First-principles data

crystal & symmetry & case & method & average volume per atom [Å³/atom] \\
\hline
Fr2CuAgSO3 & Cm & - & HISS & 28 \\
MgZn2SeTe2 & #156 & ε_[0001] = +2.4%, uniaxial & MS-PBEl & 29 \\